Computed values

compound, symmetry, case, method, remark, result
SnBiSbS4, -, sheet, r²SCAN, doubtful: it includes the strain energy of another functional's geometry, formation energy from the elements -0.35 eV per atom
O2Pt, -, two-dimensional crystal, GGA-PBE, -, EA 5.28 eV
ZrS2, -, sheet, PBE+D3(BJ), -, E_vac − E_VBM 6.39 eV
Zn3Cd3S2Se2Te2, Pm, 1 + 1 superlattice, Stillinger-Weber (force field), -, average volume per atom 26.0 Å³/atom
SiGeTeS3, P1, 1 + 1 superlattice, PET-MAD-S 1.6+D3(BJ) (machine-learned potential), -, K_0 27 GPa
tetragonal CuFePt2, P4/mmm, -, PW91, not the ground state, N(E) within ~0.4 eV of E_F 0.697 states/eV per atom; spin polarisation in the vicinity of the Fermi level -54.09 %; largest on-site spin moment 3.265 μ_B
SSeW, -, "two-dimensional crystal, two layers, parallel, S over W", PBE+D3(BJ), doubtful, E_vac − E_VBM 4.33 eV
cubic O3SrZr, Pm-3m, -, GGA-PBE, -, electron effective mass m* 0.50 m₀
tetragonal NbSbTe8, P422, 1 + 1 superlattice, HSE06, -, calculated electronic band gap 0.00 eV
trigonal MnNPSn, P3m1, -, LAK, -, net magnetization 0.73 μ_B/atom
tetragonal Ba2BrF2I, P4mm, 1 + 1 superlattice, GGA-PBE, -, harmonic mean of the directional hole effective masses 1.052 m₀
trigonal Co2CuNi2Pd, P3m1, 1 + 1 superlattice, GGA-PBE, -, N(E) within ~0.4 eV of E_F 1.176 states/eV per atom; spin polarisation in the vicinity of the Fermi level -66.72 %; largest on-site spin moment 1.821 μ_B
In2GaAlAs4, Pmm2, -, GGA-PBEsol, -, calculated electronic band gap 0.36 eV
cubic CoCr2Rh, Fm-3m, -, RPBE, -, N(E) within ~0.4 eV of E_F 1.077 states/eV per atom; spin polarisation in the vicinity of the Fermi level 76.76 %; largest on-site spin moment 2.203 μ_B
tetragonal ordered GaAs0.5P0.5, P-4m2, 2 + 2 superlattice, GFN1-xTB (tight binding), -, K_0 63 GPa
trigonal AlGaIn2SSe3, P3m1, 1 + 1 superlattice, PET-OMat-S+D3(BJ) (machine-learned potential), -, K_0 32 GPa